r2SCAN+rVV10 gives the reaction P-O + H2 → P-H + H-O of one molecule with one P-O bond in PSG with a 1:8 P:Si atomic ratio (modeled as Si₃₂P₄O₇₄) (one representative bond, r = 1.57 Å, attacked atom P (neighbors O ×4), leaving atom O (neighbors P ×1, Si ×1, bond angle 153°)) (remark: not checked against measurements; the glass is a bond-switching model) a reactant complex energy with respect to the isolated molecule and the empty glass of -0.14 eV.

r2SCAN+rVV10 predicts that the reaction Si-O + HCl → Si-Cl + H-O of one molecule with one Si-O bond in porous organosilicate glass (SiCOH) with two methyl groups to three Si (modelled as Si27C18O45H54) (at one 1.61 Å bond picked as typical, with the attacked Si bonded to 4 O, and the leaving O to 2 Si at an angle of 149° to the bond) (remark: not checked against measurements; the glass is a bond-switching model) has a reactant complex energy with respect to the isolated molecule and the empty glass of -0.41 eV.

r2SCAN+rVV10 predicts that the reaction Si-N + H2O → Si-OH + H-N of one molecule with one Si-N bond in amorphous Si4O5N2 (at one 1.73 Å bond picked as typical, with the attacked Si bonded to 2 O and 2 N, and the leaving N to 3 Si at angles of 107° and 129° to the bond) (remark: not checked against measurements; a learned potential made the glass; other bonds change too) has a reactant complex energy with respect to the isolated molecule and the empty glass of -0.63 eV.

rev-vdW-DF2 on r2SCAN+rVV10 geometries predicts that the reaction Si-H + HCl → Si-Cl + H2 of one molecule with one Si-H bond in Si₃₆N₂₂C₂₈H₅₄ model of a-SiCN:H at 39 at% H (cleavage of one 1.49 Å bond chosen for a low-lying transition state, between an attacked Si bonded to 1 H, 1 N and 2 C and a leaving H bonded to 1 Si) (remark: not checked against measurements; the glass is a bond-switching model) has a reactant complex energy with respect to the isolated molecule and the empty glass of -0.38 eV.

r2SCAN+rVV10 gives the reaction Si-CH3 + HF → Si-F + CH4 of one molecule with one Si-CH3 bond in organosilicate glass (SiCOH) with CH3/Si = 1 (Si₂₂C₂₂O₃₃H₆₆ model) (one representative site, d(Si–C) = 1.84 Å, attacked Si bound to 3 O + 1 C, leaving C to 3 H + 1 Si, ∠Si–C–X = 110°, 111°, 112°) (remark: not checked against measurements; the glass is a bond-switching model) a reactant complex energy with respect to the isolated molecule and the empty glass of -0.52 eV.

rev-vdW-DF2 on r2SCAN+rVV10 geometries predicts that the reaction Si-O + HCl → Si-Cl + H-O of one molecule with one Si-O bond in organosilicate glass (SiCOH) with 25% of its bridges as Si-CH₂-Si (Si₃₂C₁₆O₄₈H₃₂ model) (at a typical Si–O–Si linkage of 144°, breaking bond 1.62 Å, target Si bonded to 4 O, leaving O to 2 Si) (remark: not checked against measurements; the glass is a bond-switching model) has a reactant complex energy with respect to the isolated molecule and the empty glass of -0.32 eV.

PBE0-D3(BJ) on r2SCAN+rVV10 geometries predicts that the reaction P-O + H2 → P-H + H-O of one molecule with one P-O bond in borophosphosilicate glass with three B and two P to 14 Si (modelled as Si28B6P4O75) (at one 1.57 Å bond picked as typical, with the attacked P bonded to 4 O, and the leaving O to 1 P and 1 Si at an angle of 128° to the bond) (remark: not checked against measurements; the glass is a bond-switching model) has a reactant complex energy with respect to the isolated molecule and the empty glass of -0.11 eV.

PBE0-D3(BJ) on r2SCAN+rVV10 geometries gives the reaction Si-O + H2O → Si-OH + H-O of one molecule with one Si-O bond in MgSiO₃ with an amorphous structure (for cleavage of one 1.71 Å bond chosen for its low final-state energy, with attack on Si bound to 4 O and the leaving O bridging 2 Si and 1 Mg at 112° and 112° to the cleaved bond) (remark: not checked against measurements; a learned potential made the glass; other bonds change too; the search is unsure in glasses with a metal; counted from a lower form of the glass) a reactant complex energy with respect to the isolated molecule and the empty glass of -0.48 eV.

r2SCAN on r2SCAN+rVV10 geometries gives the reaction Si-C + NH3 → Si-NH2 + H-C of one molecule with one Si-C bond in amorphous SiBCN (hydrogen content 8 at.%, cell composition Si₂₈B₂₄N₅₄C₈H₁₀) (one representative site, d(Si–C) = 1.82 Å, attacked Si bound to 3 N + 1 C, leaving C to 2 B + 2 Si, ∠Si–C–X = 104°, 111°, 119°) (remark: not checked against measurements; the glass is a bond-switching model; other bonds change too; this glass's gap and easiest reactions may be those of defects) a reactant complex energy with respect to the isolated molecule and the empty glass of 8.63 eV.

PBE0-D3(BJ) on r2SCAN+rVV10 geometries predicts that the reaction Si-O + H2 → Si-H + H-O of one molecule with one Si-O bond in hydrogen-free a-SiOC containing 9 at.% carbon (Si₄₂C₁₀O₆₄ cell) (at a typical Si–O–Si linkage of 134°, breaking bond 1.63 Å, target Si bonded to 4 O, leaving O to 2 Si) (remark: not checked against measurements; the glass is a bond-switching model) has a reactant complex energy with respect to the isolated molecule and the empty glass of 0.06 eV.

PBE0-D3(BJ) on r2SCAN+rVV10 geometries predicts that the reaction Si-N + H2 → Si-H + H-N of one molecule with one Si-N bond in amorphous hydrogenated silicon nitride (SiN:H) with 20 atomic percent hydrogen (simulation cell Si₄₄N₆₂H₂₆) (single site chosen for a low-energy product: bond length 1.78 Å, Si under attack bound to 4 N, departing N bound to 3 Si with angles of 124° and 124° to that bond) (remark: not checked against measurements; the glass is a bond-switching model) has a reactant complex energy with respect to the isolated molecule and the empty glass of -0.01 eV.

r2SCAN+rVV10 gives the reaction Si-O + HF → Si-F + H-O of one molecule with one Si-O bond in amorphous SiOCN with 11% H (modelled as Si40O40N18C10H14) (at one 1.65 Å bond picked for a low transition state, with the attacked Si bonded to 1 O, 2 N and 1 C, and the leaving O to 2 Si at an angle of 121° to the bond) (remark: not checked against measurements; the glass is a bond-switching model) a reactant complex energy with respect to the isolated molecule and the empty glass of -0.62 eV.

r2SCAN on r2SCAN+rVV10 geometries predicts that the reaction Si-F + HCl → Si-Cl + HF of one molecule with one Si-F bond in fluorosilicate glass (SiOF) with 7% F (modelled as Si36F8O68) (at one 1.58 Å bond picked for a low transition state, with the attacked Si bonded to F at 1.58, O at 1.61, O at 1.61 and O at 1.61 Å, and the leaving F to 1 Si) (remark: not checked against measurements; the glass is a bond-switching model) has a reactant complex energy with respect to the isolated molecule and the empty glass of -0.17 eV.

PBE0-D3(BJ) on r2SCAN+rVV10 geometries predicts that the reaction Si-O + CH3OH → Si-OCH3 + H-O of one molecule with one Si-O bond in SiO₂ with an amorphous structure (scission of one 1.62 Å bond chosen for its low-energy product, with 4 O around the attacked silicon and 2 Si subtending 143° at the leaving oxygen) (remark: not checked against measurements; a learned potential made the glass) has a reactant complex energy with respect to the isolated molecule and the empty glass of -0.39 eV.

PBE0-D3(BJ) on r2SCAN+rVV10 geometries predicts that the reaction Al-O + H2O → Al-OH + H-O of one molecule with one Al-O bond in amorphous Zr2Al2O7 (at one 2.08 Å bond picked as typical, with the attacked Al bonded to 5 O, and the leaving O to 2 Al and 2 Zr at angles of 91°, 94° and 109° to the bond) (remark: not checked against measurements; a learned potential made the glass; other bonds change too; the search is unsure in glasses with a metal) has a reactant complex energy with respect to the isolated molecule and the empty glass of 0.94 eV.

r2SCAN on r2SCAN+rVV10 geometries gives the reaction Ge-S + H2O → Ge-OH + H-S of one molecule with one Ge-S bond in GeS₂ with an amorphous structure (at a typical Ge–S–Ge linkage of 82°, breaking bond 2.26 Å, target Ge bonded to 4 S, leaving S to 2 Ge) (remark: not checked against measurements; a learned potential made the glass) a reactant complex energy with respect to the isolated molecule and the empty glass of 0.13 eV.

rev-vdW-DF2 on r2SCAN+rVV10 geometries predicts that the reaction B-O + HF → B-F + H-O of one molecule with one B-O bond in borosilicate glass (BSG) with 4 B atoms per 15 Si atoms (Si₃₀B₈O₇₂ cell) (scission of one 1.38 Å bond chosen for its low-energy product, with 3 O around the attacked boron and 2 B subtending 130° at the leaving oxygen) (remark: not checked against measurements; the glass is a bond-switching model) has a reactant complex energy with respect to the isolated molecule and the empty glass of -0.34 eV.

PBE0-D3(BJ) on r2SCAN+rVV10 geometries predicts that the reaction Si-H + HF → Si-F + H2 of one molecule with one Si-H bond in hydrogenated amorphous silicon carbonitride (SiCN:H) with 21% H (modelled as Si46N32C26H28) (at one 1.49 Å bond picked as typical, with the attacked Si bonded to H at 1.49, N at 1.81, C at 1.94 and C at 2.13 Å, and the leaving H to 1 Si) (remark: not checked against measurements; the glass is a bond-switching model; this glass's gap and easiest reactions may be those of defects) has a reactant complex energy with respect to the isolated molecule and the empty glass of -0.95 eV.